Computed values

crystal & space group & method & remark & enthalpy of formation [eV per atom] \\
\hline
CdSnS$_2$ & P4/mmm & HSE06 hybrid DFT & - & -0.5 \\
IrPt7 & Fm-3m & MS0 & doubtful: it includes the strain energy of another functional's geometry & 0.1 \\
ZrNbSi$_2$ & P2$_1$/m & PET-OMat-S (machine-learned potential) & - & -0.8 \\
Cd3Zn2STe4 & Imm2 & PET-OMAD-S (machine-learned potential) & - & -0.4 \\
SrZn$_2$As$_2$ & P-3m1 & DFT (PBEsol) & - & -0.7 \\
KBa$_2$InBr$_6$ & R3 & DFT (PBEsol) & - & -1.9 \\
YAu$_5$ & P6/mmm & HSE06 hybrid DFT & - & -0.4 \\
BaPdTe & P-6m2 & HSE06 hybrid DFT & doubtful: it includes the strain energy of another functional's geometry & -1.5 \\
SnPbZn$_2$SeTe$_3$ & Pm & r2SCAN meta-GGA & - & -0.4 \\
LiZrCu$_4$ & F-43m & DFT-LDA & doubtful: it includes the strain energy of another functional's geometry & -0.1 \\
Ba$_2$Al$_4$Si$_3$As & P-4m2 & PET-MAD-S 1.6 (machine-learned potential) & - & -0.4 \\
WCo & P4/mmm & RPA@r2SCAN & - & 0.1 \\